Calculated properties

gas-phase dissociative electron attachment e⁻ + NbHEt4 → NbEt4⁻ (rearranged) + H by r2SCAN-D4//ωB97X-D3(BJ) (remark: not checked against measurements) → 0 K thermochemical limit for the reaction 1.67 eV